Calculated properties

Calculations on the (10-17) surface of RbBa7Sr8O16 [C2/m] with r2SCAN meta-GGA yield a specific surface energy of 0.64 J m-2.
Calculations on monoclinic Ca15 Cd1 Ge16 O48 (2 2 -1) [Cm] with r2SCAN meta-GGA yield a specific surface energy of 1.31 J m-2.
Calculations on orthorhombic F7 Na2 Ni1 V1 (1 1 0) [Imma] with r2SCAN meta-GGA (remark: may be polar) yield a specific surface energy of 0.63 J m-2.
Calculations on triclinic F5 Li1 Si1 (1 0 1) [P-1] with r2SCAN+rVV10 yield a specific surface energy of 0.41 J m-2.
With r2SCAN+rVV10, we obtain for triclinic Cu1 Rb1 Te3 (1 1 1) [P-1] (remark: perhaps lowered by a distortion) a specific surface energy of 0.30 J m-2.
Calculations on tetragonal Ga1 Si1 Ta4 (2 2 1) [P4/mcc] with r2SCAN meta-GGA yield a specific surface energy of 2.83 J m-2.
Calculations on cubic C8 Nb1 Zr7 (1 0 0) [Fm-3m] with r2SCAN meta-GGA yield a specific surface energy of 1.66 J m-2.
Calculations on orthorhombic Ca2 In1 (2 1 0) [Pnma] with DFT (PBEsol) yield a specific surface energy of 0.67 J m-2.
With r2SCAN meta-GGA, we obtain for the (100) surface of IrSi29N40 [P1] a specific surface energy of 2.40 J m-2.
With r2SCAN+rVV10, we obtain for trigonal Bi2 Br3 I6 K3 (10-11) [P-3m1] (remark: perhaps lowered by a distortion) a specific surface energy of 0.16 J m-2.
Calculations on monoclinic Ag1 Ga1 Mg1 Te3 (1 1 2) [Cm] with r2SCAN+rVV10 yield a specific surface energy of 0.42 J m-2.
Calculations on cubic Hf1 Os2 Zr1 (1 1 0) [Fm-3m] with r2SCAN+rVV10 yield a specific surface energy of 2.99 J m-2.
Calculations on cubic spinel CdIn<sub>2</sub>O<sub>4</sub> (1 0 0) with r2SCAN meta-GGA (remark: may be polar) yield a specific surface energy of 1.47 J m-2.
With r2SCAN+U, we obtain for a (1 0 -1) slab of dolerophanite (Cu<sub>2</sub>O(SO<sub>4</sub>)) a specific surface energy of 0.32 J m-2.
With r2SCAN meta-GGA, we obtain for trigonal Cu2 Hf3 Os1 (20-21) [P-3m1] a specific surface energy of 2.14 J m-2.
Calculations on orthorhombic Ca1 Ge1 Sr1 (1 0 2) [Pnma] with r2SCAN+rVV10 yield a specific surface energy of 0.87 J m-2.
Calculations on monoclinic Ag2 Cd1 Ge1 Se2 Te2 (1 0 1) [C2] with r2SCAN meta-GGA yield a specific surface energy of 0.29 J m-2.
With r2SCAN+rVV10, we obtain for the (131) surface of Y6GaSe4S [C2/m] a specific surface energy of 0.83 J m-2.
With r2SCAN meta-GGA, we obtain for cubic In1 Nb1 O3 (3 1 1) [Fd-3m] a specific surface energy of 0.78 J m-2.
Calculations on L12 LiAl<sub>3</sub> (1 1 0) with r2SCAN meta-GGA yield a specific surface energy of 0.94 J m-2.
With r2SCAN meta-GGA, we obtain for orthorhombic C2 Hf1 Ta2 (0 1 1) [Immm] a specific surface energy of 2.78 J m-2.
With r2SCAN meta-GGA, we obtain for tetragonal Ag1 Ni2 Zr2 (2 1 0) [P4/mbm] (treated as non-magnetic) a specific surface energy of 1.93 J m-2.
With r2SCAN meta-GGA, we obtain for cubic Al2 C1 Ta3 (1 1 1) [P4<sub>1</sub>32] a specific surface energy of 2.61 J m-2.
Calculations on the (0001) surface of SnAs3 [R-3m] with r2SCAN+rVV10 yield a specific surface energy of 0.35 J m-2.